First-principles data

anatase titanium(IV) oxide (I41/amd), Ni_i diffusion, path: the lowest for long-range travel, charge +2 / DFT (r2SCAN) (remark: a rival form or path lies close; the supercell may bias an open shell's anisotropy; not checked against measurements) / slope of the migration barrier with tensile biaxial strain in the (001) plane: 63 meV/% / slope of the migration barrier with tensile strain under uniaxial stress along [100] (minimum over orientations): -38 meV/% / slope of the migration barrier with tensile strain under uniaxial stress along [100] (maximum over orientations): 89 meV/%
α-quartz germanium(IV) oxide, Cr_i diffusion, path: the lowest for long-range travel along one line, charge +3 / DFT (PBEsol) (remark: a rival form or path lies close; the supercell may bias an open shell's anisotropy; not checked against measurements) / slope of the migration barrier with tensile biaxial strain in the (001) plane: -18 meV/% / slope of the migration barrier with tensile strain under uniaxial stress along [100] (minimum over orientations): -16 meV/% / slope of the migration barrier with tensile strain under uniaxial stress along [100] (maximum over orientations): 1 meV/%
magnesium monoxide, Co_i diffusion, path: the lowest for long-range travel, charge +1 / DFT (r2SCAN) (remark: a rival form or path lies close; the supercell may bias an open shell's anisotropy; not checked against measurements) / slope of the migration barrier with tensile biaxial strain in the (001) plane (minimum over orientations): -227 meV/% / slope of the migration barrier with tensile biaxial strain in the (001) plane (maximum over orientations): 98 meV/% / slope of the migration barrier with tensile strain under uniaxial stress along [110] (minimum over orientations): -151 meV/% / slope of the migration barrier with tensile strain under uniaxial stress along [110] (maximum over orientations): 72 meV/%
cubic yttrium sesquioxide (Ia-3), Pd_i diffusion, path: the lowest for long-range travel, charge +2 / DFT (r2SCAN) (remark: a change of spin could lower the barrier; the supercell may bias an open shell's anisotropy; not checked against measurements) / slope of the migration barrier with tensile biaxial strain in the (001) plane (minimum over orientations): -74 meV/% / slope of the migration barrier with tensile biaxial strain in the (001) plane (maximum over orientations): 10 meV/% / slope of the migration barrier with tensile strain under uniaxial stress along [110] (minimum over orientations): -79 meV/% / slope of the migration barrier with tensile strain under uniaxial stress along [110] (maximum over orientations): 52 meV/%
CaF2 (Fm-3m), Hf migration by the interstitial mechanism, path: the lowest for long-range travel, charge +2 / DFT (r2SCAN) (remark: a rival form or path lies close; the supercell may bias an open shell's anisotropy; not checked against measurements) / slope of the migration barrier with tensile biaxial strain in the (001) plane (minimum over orientations): -147 meV/% / slope of the migration barrier with tensile biaxial strain in the (001) plane (maximum over orientations): -41 meV/% / slope of the migration barrier with tensile strain under uniaxial stress along [110] (minimum over orientations): -93 meV/% / slope of the migration barrier with tensile strain under uniaxial stress along [110] (maximum over orientations): 71 meV/%
corundum (aluminum(III) oxide), Pd_i diffusion, path: the lowest for long-range travel, charge +2 / DFT (r2SCAN) (remark: a change of spin could lower the barrier; the supercell may bias an open shell's anisotropy; not checked against measurements) / slope of the migration barrier with tensile biaxial strain in the (001) plane: -32 meV/% / slope of the migration barrier with tensile strain under uniaxial stress along [100] (minimum over orientations): -102 meV/% / slope of the migration barrier with tensile strain under uniaxial stress along [100] (maximum over orientations): 66 meV/%